DFT results

We ran PBEsol ΔSCF on r2SCAN geometries on Al on the Zr site in monoclinic HZO (HfZrO$_{4}$) in Pc, monoclinic (polar orthorhombic phase, Hf and Zr in alternate (001) planes, charge -1, atom: O with 1 Zr at 2.02 Å and 2 Hf at 2.02 to 2.12 Å, 2.8 Å from the defect) (remark: such values missed their lab check) and found that its ΔE$_{B}$(O 1s) relative to the same site in the perfect lattice is -0.63 eV and its O 1s XPS chemical shift vs. the mean of all oxygen sites in the defect-free crystal is -0.41 eV.
When gaseous MoFCl3 (name: trichlorofluoromolybdenum) is calculated with B2GP-PLYP-D3(BJ)//ωB97X-D3(BJ) (remark: the singlet is spin-contaminated, so the true gap is probably about twice this), the E(singlet) − E(triplet) is 0.37 eV.
When a Ga atom (bonded to 4 O; 3.72 Å from the defect) at interstitial H (charge -1; as a hydroxyl; nearest metals Ga at 2.6 Å, Zn at 2.6 Å, Zn at 2.7 Å, In at 3.0 Å and Ga at 3.2 Å) in glassy InGaZnO$_{4}$ is calculated with HSE06 on r2SCAN geometries (remark: such values missed their lab check; a learned potential made the glass; it may ionize in a larger cell; metals trap two of the electrons, and in HSE06 such forms are almost never as stable as charge +1; includes a lasting rearrangement of the glass), the ⁷¹Ga quadrupole coupling constant (C_Q) is 23.6 MHz.
When SiH$_{2}$I$_{2}$* dissociation to SiH$_{2}$I* + I* over the hexagonal MoSi$_{2}$(10$\bar{1}$1) surface with Si termination is calculated with RPBE//rev-vdW-DF2 (remark: the surface itself rearranges; the reactant is unbound in this method, so this means little), the reaction barrier measured from the adsorbed reactant is 0.63 eV.
We ran r2SCAN on HSE06 geometries on an O self-interstitial in quartz (silica) in P3$_{2}$21, trigonal (charge -1, spin 1/2, about C1 symmetry, nucleus: Si with 5 O at 1.65 to 1.82 Å, 1.82 Å from the atom with the most spin) (remark: the isotropic part lacks core polarization) and found that its ²⁹Si isotropic hf coupling (A$_{xx}$ + A$_{yy}$ + A$_{zz}$)/3 is 47.0 MHz and its silicon-29 dipolar hyperfine coupling constant (A∥ − A$_{iso}$)/2 is -1.92 MHz.
When the aqueous cleavage of the Si-O bond of Si(CH3)-O at a corner of the cage Si4O6, whose other corners bear H (a cluster model of a low-k organosilicate) by acid hydrolysis with H3O⁺ (3 more waters included explicitly, 1 mol dm⁻³ etchant, proceeds directly with no adduct) is calculated with r2SCAN-D4/SMD//B3LYP-D4 (remark: this method missed its lab check; probably too high, as the hydronium must stay beside the bond), the Gibbs free energy barrier at 25 °C (largest rise from the reactants or any preceding minimum) is 73.9 kJ mol⁻¹ and the log10 of the reaction rate per bond in 1/s from the Eyring equation at 25 °C with 1 M etchant is -0.1.
When SiCl3I adsorbed on Ni-terminated δ-Ni2Si(100) (axes b < a < c) is calculated with detailed balance with unit sticking on rev-vdW-DF2 (remark: this method missed its lab check on binding energies), the base-10 logarithm of the desorption rate constant in s⁻¹ at 200 °C is 3.8, the base-10 logarithm of the desorption rate constant in s⁻¹ at 300 °C is 6.0 and the base-10 logarithm of the desorption rate constant in s⁻¹ at 400 °C is 7.6.
We ran ωB97M-V/SMD//B3LYP-D4 on HF-mediated Ga–P bond scission in the GaP model cluster Ga(OH)$_{2}$(H$_{2}$O)-PH$_{2}$ in water (3 added explicit waters, c(etchant) = 1 mol/L, via initial addition of the new group to the metal) (remark: this method missed its lab check; the metal has fewer neighbors than in many solids, so may react far more easily than its film; the metal may hold too few waters; ωB97M-V's barriers on metals are below measured ones) and found that its Gibbs free energy barrier at 25 °C (largest rise from the reactants or any preceding minimum) is 75.8 kJ mol⁻¹ and its log10 of the reaction rate per bond in 1/s from the Eyring equation at 25 °C with 1 M etchant is -0.5.
When the etch step (*NH)(*O)SiF2 + HF(g) + H2O(g) → (*O)SiF3···*NH2 + H2O(g) (HF adding across the Si-N back bond, with H2O as the proton's relay; once the site has reacted with 1 HF) on amorphous Si$_{2}$N$_{2}$O surface with 1.7 NH$_{2}$/nm², 3.4 OH/nm² and 3.4 NH/nm² (initial-state bond distances at the Si site: 1.58 and 1.60 Å to F, 1.62 Å to O, 1.68 Å to N, surface cell of 1.18 nm²) is calculated with transition-state theory on HSE06-D3(BJ)//r2SCAN+rVV10 (remark: r2SCAN+rVV10 missed its lab check on barriers; a lower path may exist; its edge-sharing tetrahedra may be unusually reactive; one patch of a glass that a learned potential made; one site of one small amorphous model; the surface is metastable, as it has a lower form), the decadic logarithm of the barrier-crossing rate constant in s⁻¹ from the adsorbed state at 25 °C is -11.7, the decadic logarithm of the barrier-crossing rate constant in s⁻¹ from the adsorbed state at 250 °C is -1.7 and the decadic logarithm of the barrier-crossing rate constant in s⁻¹ from the adsorbed state at 600 °C is 3.6.
When the reaction O-H* + Mo(C6H6)2 → O-Mo(C6H6)(C6H6·H)* on amorphous Ta$_{2}$O$_{5}$ with 4.7 OH/nm² (10 Pa gas pressure, 1.27 nm² cell) is calculated with transition-state theory on rev-vdW-DF2//r2SCAN+rVV10 (remark: this method missed its lab check on sticking probabilities; a lower path may exist; one patch of a glass that a learned potential made; the slab has a lower form), the activation energy of the reaction from the adsorbed state, from the local Arrhenius slope at 250 °C is 1.10 eV, the log10(k/s⁻¹) from the adsorbed state at 250 °C is 1.3 and the lg(k$_{rev}$/s⁻¹), T = 250 °C is 2.1.
When the bcc W(001)/Cl/bcc W(001) junction with 8.3 Cl atoms per nm² (bottom-up layer sequence, 0° between close-packed rows) is calculated with LAK + Landauer transport (remark: the same calculation in r2SCAN missed its lab check on sharp joins of pure metals; an idealized interface), the AR is 2.08 fΩ m², the average reflection probability R is 61.7 % and the Landauer conductance per unit area is 0.2971 ×10¹⁵ S/m².
We ran RPBE//rev-vdW-DF2 on CoCl on Co/Si-terminated CoSi(100) in the presence of preadsorbed silicon (15.4 × 10¹⁴ atoms/cm²) (periodic surface cell of 1.56 square nanometres) (remark: the same calculation in rev-vdW-DF2 missed its lab check on clean surfaces; the surface itself rearranges; the layer rearranges into a higher form than its reference, and a lower one may exist; an adsorbed state may be short-lived; the layer is metastable; the clean surface's cell may differ in width) and found that its coverage-induced change in adsorption energy from the clean surface (positive if weaker) is -0.30 eV.
We ran DFT-r2SCAN on a Zn atom (bonded to 4 O; 3.19 Å from the defect) at interstitial H (charge -1; as H on metal; nearest metals Zn at 1.8 Å, In at 2.0 Å, In at 2.1 Å, Zn at 3.2 Å and In at 3.3 Å) in amorphous indium gallium zinc oxide with an atomic ratio of In:Ga:Zn = 10:1:1 (remark: such values missed their lab check; a learned potential made the glass; usually not the lowest form at this charge) and found that its C_Q(⁶⁷Zn) is -6.5 MHz and its quadrupolar asymmetry parameter η$_{Q}$ is 0.86.
We ran binary-encounter-Bethe (BEB) theory on Hartree-Fock orbitals with an ωB97M-V threshold on gaseous CH3CHFCH3 (name: 2-fluoropropane) (remark: not checked against measurements; its ionization threshold is unsure) and found that its 100 eV total electron ionisation (EI) cross-section is 8.46 Å², its 200 eV total electron ionisation (EI) cross-section is 7.06 Å², its 500 eV total electron ionisation (EI) cross-section is 4.30 Å² and its 1000 eV total electron ionisation (EI) cross-section is 2.64 Å².
We ran B3LYP-D4/C-PCM on the second transition state in the aqueous cleavage of the B-N bond of B(OH)2-NHB(NH2)2 (a cluster model of boron nitride) by HF with H3O⁺ (3 further explicit waters, etchant at 1 mol/L, its parts already together, associative path; at this point: H transfer) and found that its B–N(leaving group) distance is 1.560 Å and its magnitude of the imaginary wavenumber is 534 cm^-1.
When gaseous InHCl (name: chlorohydridoindium) is calculated with ωB97M-V without VV10//ωB97X-D3(BJ) (remark: not checked against measurements), the electronic contribution to the mean static polarizability is 8.72 Å^3.
We ran DD-PBE0 + transition-state theory with r2SCAN prefactors on interstitial H in amorphous Ga2O3 (mean over samples) (remark: a learned potential made the glass; the activation energy is too high, to judge by measurements) and found that its log10 of the defect diffusion coefficient in cm²/s for charge state +1 at 100 °C is -19.7, its log10 of the defect diffusion coefficient in cm²/s for charge state +1 at 200 °C is -15.8, its log10 of the defect diffusion coefficient in cm²/s for charge state +1 at 300 °C is -13.3 and its log10 of the defect diffusion coefficient in cm²/s for charge state +1 at 400 °C is -11.5.
We ran DD-r2SCAN on N on Si's site in diamond cubic Si in Fd-3m (net spin 1 μB at charge 0 and 0 μB at charge -1) (remark: such values missed their lab check) and found that its classical (Franck-Condon) emission energy for radiative electron capture at charge 0 is 0.06 eV, its vertical optical ionization energy, electron to the conduction band, initial charge state -1 is 0.46 eV, its photon energy of vertical emission on hole capture at charge -1, if radiative is 0.69 eV and its vertical photoionisation energy for hole release from charge state 0 is 1.09 eV.
When a regular Al-O bond near the interface of amorphous ZrO2 on amorphous Al2O3 (1.0 Å into the amorphous Al2O3 from interface 1, total charge 0, reaction: Al-O + H2 → Al-H + H-O) is calculated with HISS (remark: one path at one site in one model; not checked against measurements), the initial-state energy on the reaction path, measured from the bare neutral site and isolated H$_{2}$ is 1.90 eV, the ΔE$_{TS}$ vs. neutral site + H$_{2}$(g) is 2.13 eV and the ΔE$_{FS}$ vs. neutral site + H$_{2}$(g) is 1.78 eV.
When the gas-phase reaction InH2(nPr) → InH + C3H8 is calculated with CCSD(T)//PBE0-D3(BJ) (remark: not checked against measurements), the molar enthalpy of reaction, Δ_rH_m, at 298 K is -34.9 kJ mol⁻¹.
We ran rev-vdW-DF2 on N$_{2}$H$_{4}$(ads) → 2 NH$_{2}$(ads) on Ir(111) with 13.6 preadsorbed F atoms per nm² (periodic surface cell of 1.03 square nanometres) (remark: this method missed its lab check on clean surfaces' barriers; no saddle, and the path may rise further) and found that its ΔE$_{max}$ of the proposed path vs. adsorbed reactant is 0.84 eV and its height of the proposed path's energy maximum above the individually adsorbed products is 0.70 eV.
When the etch step *GaCl + *N + HF(g) + H2O(g) → *GaCl-F + *N-H + H2O(g) (HF splitting its H-F bond over GaCl and N, with H2O as the proton's relay) on GaN(0001), with three Cl for every four top Ga atoms (starting geometry around one N atom: N-Ga bonds of 1.93, 1.94, 1.95 and 1.98 Å, in a cell of 1.05 nm²) is calculated with r2SCAN+rVV10 (remark: not checked against measurements; other bonds change too; the polar slab has an unscreened field), the E$_{ads}$ of both molecules together before reaction (negative if bound) is -1.43 eV.
We ran rev-vdW-DF2 on r2SCAN+rVV10 geometries on the reaction Hf-O + H2O → Hf-OH + H-O of one molecule with one Hf-O bond in HfAl$_{2}$O$_{5}$ with an amorphous structure (for a single typical 2 Å bond, target Hf 7-fold coordinated by O, leaving O attached to 1 Al and 2 Hf at 103° and 121° to the bond) (remark: the same calculation in r2SCAN+rVV10 missed its lab check on reaction energies; a learned potential made the glass; other bonds change too; the search is unsure in glasses with a metal; the attacked bond doesn't fully break) and found that its energy change on reaction, starting from the free gas and the gas-free glass (negative when favoured) is 0.15 eV.
When gaseous GeHI3 (name: triiodogermane) is calculated with PBE0-D3(BJ)//ωB97X-D3(BJ), the vertical ionization energy is 9.14 eV.
We ran scalar-relativistic MP2 on an isolated system of one neutral carbon atom and one neutral gallium atom (lowest state found, referenced to the free atoms) (remark: not checked against measurements) and found that its pair potential V(r) at r = 0.125 Å is 8950.1 eV, its pair potential V(r) at r = 0.15 Å is 6461.4 eV, its pair potential V(r) at r = 0.2 Å is 3660.5 eV, its pair potential V(r) at r = 0.25 Å is 2270.3 eV, its pair potential V(r) at r = 0.3 Å is 1517.6 eV and its pair potential V(r) at r = 0.35 Å is 1068.7 eV.
When the gas-phase dissociation ZrH(NHMe)3⁺ → Zr(NHMe)3⁺ + H is calculated with ωB97M-V//ωB97X-D3(BJ) (remark: not checked against measurements), the reaction energy for dissociation at 0 K is 0.80 eV.
When an In atom (bonded to 6 O; 2.73 Å from the defect) at interstitial H (charge +1; as a hydroxyl; nearest metals In at 2.3 Å, Ga at 2.6 Å, In at 2.6 Å, In at 2.7 Å and Ga at 2.9 Å) in amorphous In-Ga-Zn oxide (In:Ga:Zn = 2:2:1) is calculated with DFT-r2SCAN (remark: not checked against measurements; a learned potential made the glass; without the cell's charged background, about 0.2 eV higher per unit of positive charge; with the core hole its sign may differ), the initial-state In 1s binding energy relative to the average for indium in the defect-free film is -0.02 eV and the initial-state chemical shift of the In 1s XPS binding energy from the same atom's defect-free value is -0.24 eV.
When Ge on Al's site in B2 RuAl in Pm-3m is calculated with DFT-r2SCAN (remark: not checked against measurements), the relaxation volume is 0.0 Å^3, the formation energy sensitivity to equibiaxial tensile strain in the (001) plane, ∂E$_{form}$/∂ε is -1 meV/% and the dE_f/dε (uniaxial stress ∥ [100], tensile ε > 0) is 0 meV/%.
When gaseous SiMe(CF3) (name: methyl(trifluoromethyl)silicon) is calculated with ωB97M-V//ωB97X-D3(BJ), the multiplicity of the most stable spin state is 1.
We ran rev-vdW-DF2 on the reaction Ta((CH3)3CNH)(NH2)* → Ta((CH3)3CNH2)(NH)* on N-terminated ε-TaN(10-11) and found that its length of the breaking N-H bond in the transition state is 1.33 Å, its N-H separation at the saddle point for the nascent bond is 1.35 Å, its absolute value of the transition-state imaginary frequency, frozen slab is 1400 cm^-1, its net Bader charge on the adsorbate in the activated complex is 0.27 e and its zero-point energy correction to the forward activation energy is -0.14 eV.
When the γ-line for a rigid shift of 1/6[11$\bar{2}$] on the (111) plane of cubic germanium (Ge) in Fd$\bar{3}$m, cubic (glide set, free-hole concentration of 10×10²⁰ cm⁻³) is calculated with DFT-r2SCAN (remark: not checked against measurements), the unstable SFE with out-of-plane relaxation only is 1418 mJ/m², the normalised shear displacement at the peak of the γ-line, out-of-plane relaxation only is 0.5, the peak restoring shear stress from the GSFE curve, normal-only relaxation is 18.85 GPa and the GSFE at full slip (normal relaxation only) is 71.3 mJ/m².
We ran r2SCAN-D4//ωB97X-D3(BJ) on the product complex of the gas-phase reaction Hf(N(CH3)2)3Cp + C6H5OH → Hf(OC6H5)(N(CH3)2)2Cp + HN(CH3)2 (singlet; second reactant: a molecular model of a phenolic hydroxyl; surface modeled: an oxidised carbon mask, or a resist) (remark: not checked against measurements) and found that its H$_{rel}$ (298 K, separated reactants as zero) is -127.7 kJ mol⁻¹.